r2SCAN meta-GGA predicts that Pb_Ge in inverse Heusler Mn2CoGe (1 out of 8) has a net spin moment of the cell of 71.63 μB and a largest spin moment on one atom of 3.847 μB.